* ordered ZnIn₀.₅Ga₁.₅ in #12: DFT (r2SCAN) plasma frequency 5.45 eV, root-mean-square Fermi velocity 8.95 ×10⁵ m/s, ρ·λ 15.6 ×10⁻¹⁶ Ω m², minimum unscreened plasma frequency 4.79 eV, maximum plasma energy ħω_p 6.08 eV, ρ_0λ along the best axis 13.2 ×10⁻¹⁶ Ω m²
* MoW₂Ta₆ in #12: DFT (r2SCAN) plasma frequency 6.19 eV, root-mean-square Fermi velocity 5.47 ×10⁵ m/s, ρ·λ 7.48 ×10⁻¹⁶ Ω m², minimum unscreened plasma frequency 5.30 eV, maximum plasma energy ħω_p 7.26 eV, ρ_0λ along the best axis 5.31 ×10⁻¹⁶ Ω m²